Calculated properties

chalcopyrite silver indium diselenide (space group I-42d, tetragonal), (110) surface plane, film thickness 6.4 Å by PBEsol → calculated band gap Eg 1.23 eV; vs expt.: bulk AgInSe2 (chalcopyrite, I-42d): band gap 1.24 eV (direct)
Mo4 S3 Se2 Te3 (space group Pm, monoclinic) by SCAN → calculated band gap Eg 0.71 eV
As1 Br1 Zr1 (space group P3m1, trigonal), isolated sheet, 1 layer thick by LDA → calculated band gap Eg 1.62 eV
Mo1 S1 Se3 W1 (space group Pmn2_1, orthorhombic), isolated sheet, 4-layer by r2SCAN+D3(BJ) → calculated band gap Eg 0.58 eV